| crystal | case | theory | remark | result |
|---|---|---|---|---|
| scission of surface-bound Mo(C$_{2}$H$_{5}$)F into surface-bound MoF and C$_{2}$H$_{5}$ on Mo(110) | - | harmonic transition-state theory on rev-vdW-DF2 | this method missed its lab check on barriers | log10 of the forward rate constant in s⁻¹ at 200 °C 6.8; log10 of the forward rate constant in s⁻¹ at 300 °C 7.9; log10 of the forward rate constant in s⁻¹ at 400 °C 8.7; log10(k$_{rev}$/s⁻¹) at 300 °C, per site at unit coverages 7.7 |
| the reaction SiCl2OH* → SiCl2* + OH* on Si-terminated tetragonal MoSi2(112) | - | harmonic transition-state theory on rev-vdW-DF2 | this method missed its lab check on barriers | log10 of the forward rate constant in s⁻¹ at 200 °C 12.2; log10 of the forward rate constant in s⁻¹ at 300 °C 12.3; log10 of the forward rate constant in s⁻¹ at 400 °C 12.4; log10(k$_{rev}$/s⁻¹) at 300 °C, per site at unit coverages 10.6 |
| surface reaction RuCl4(ads) + Al(ads) → RuCl3(ads) + AlCl(ads) on Ru(0001) | - | harmonic transition-state theory on rev-vdW-DF2 | this method missed its lab check on barriers; further bonds break past the saddle | log10 k$_{fwd}$ (s⁻¹ per site, unit coverages) at 200 °C 9.3; log10 k$_{fwd}$ (s⁻¹ per site, unit coverages) at 300 °C 9.9; log10 k$_{fwd}$ (s⁻¹ per site, unit coverages) at 400 °C 10.3; log10(k$_{rev}$/s⁻¹) at 300 °C, per site at unit coverages 6.4 |
| the reaction AlCl2F* → AlCl2* + F* on Al-terminated Al3Ta(110) | - | harmonic transition-state theory on rev-vdW-DF2 | this method missed its lab check on barriers | log10 of the forward rate constant in s⁻¹ at 200 °C 6.0; log10 of the forward rate constant in s⁻¹ at 300 °C 7.3; log10 of the forward rate constant in s⁻¹ at 400 °C 8.2; log10(k$_{rev}$/s⁻¹) at 300 °C, per site at unit coverages 12.9; log10 of the reactive sticking probability at 300 °C 0.0 |
| the reaction Ti(N(CH3)2)* + H* → Ti* + HN(CH3)2* on Si/Ti-terminated C54-TiSi2(131) (axes a < b < c) | - | harmonic transition-state theory on RPBE//rev-vdW-DF2 | - | log10 k$_{fwd}$ (s⁻¹ per site, unit coverages) at 200 °C -0.5; log10 k$_{fwd}$ (s⁻¹ per site, unit coverages) at 300 °C 1.9; log10 k$_{fwd}$ (s⁻¹ per site, unit coverages) at 400 °C 3.5; log10(k$_{rev}$/s⁻¹) at 300 °C, per site at unit coverages 4.9 |
| the reaction BH3* → BH2* + H* on Rh(211) | - | harmonic transition-state theory on r2SCAN+rVV10//rev-vdW-DF2 | the same calculation in rev-vdW-DF2 missed its lab check on barriers; the slab's lower magnetic state isn't used | log10 of the forward rate constant in s⁻¹ at 200 °C 11.7; log10 of the forward rate constant in s⁻¹ at 300 °C 12.1; log10 of the forward rate constant in s⁻¹ at 400 °C 12.4; log10(k$_{rev}$/s⁻¹) at 300 °C, per site at unit coverages 6.6; log10 of the reactive sticking probability at 300 °C 0.0 |
| reaction Ru(acac)3* + H* → Ru(acac)2* + Hacac* on Al-terminated RuAl(100) | Hacac: acetylacetone (enol), acac: acetylacetonate | harmonic transition-state theory on r2SCAN+rVV10//rev-vdW-DF2 | the same calculation in rev-vdW-DF2 missed its lab check on barriers; the path may rise further; only an estimate, as no saddle converged | log10 k$_{fwd}$ (s⁻¹ per site, unit coverages) at 200 °C 12.7; log10 k$_{fwd}$ (s⁻¹ per site, unit coverages) at 300 °C 12.6; log10 k$_{fwd}$ (s⁻¹ per site, unit coverages) at 400 °C 12.6; log10(k$_{rev}$/s⁻¹) at 300 °C, per site at unit coverages -22.7 |
| MoO(NH)(OH)Cl$_{2}$* decomposition to MoO(NH)(OH)Cl* + Cl* over Mo/N-terminated β-Mo$_{2}$N(001) | - | harmonic transition-state theory on RPBE//rev-vdW-DF2 | - | log10 of the forward rate constant in s⁻¹ at 200 °C 12.3; log10 of the forward rate constant in s⁻¹ at 300 °C 12.4; log10 of the forward rate constant in s⁻¹ at 400 °C 12.4; log10(k$_{rev}$/s⁻¹) at 300 °C, per site at unit coverages 6.2 |